Calculated properties

Within r2SCAN+rVV10, a slab model of the monoclinic Hf0.5Zr0.5O2 (111) surface (P21/c, free-standing, 6 cation layers) (alternating Hf and Zr planes, bare slab, 2 Y replacing Hf plus 1 O vacancy per 49 Å² in-plane cell, dopants one cation layer below the surface) (remark: not checked against measurements) is found to have a mean effective coordination number of Y of 6.6, a mean bond length of Y of 2.298 Å, a mean Bader charge of Y of 2.25 e, a shortest distance from Y to Y of 3.54 Å, a shortest distance from Y to O vacancy of 3.55 Å and a mean change in the bond vectors far from the dopants of 0.04 Å.